DFT results

Q: What does r2SCAN ΔSCF give for a complex of an Ag-on-Zn substitution and a Mg-on-Zn substitution in wurtzite zinc oxide (charge -1, atom: Ag with 4 O at 2.28 to 2.30 Å, part of the defect) (remark: such values missed their lab check, which had only other elements)?
A: The ΔE_B(Ag 3d) relative to Ag_Zn (q = -1) is 0.05 eV, the initial-state term of ΔE_B(Ag 3d) (reference: Ag on the Zn site, defect charge -1) is 0.04 eV and the final-state contribution to the Ag 3d core-level shift relative to Ag on the Zn site in charge state -1 is 0.01 eV.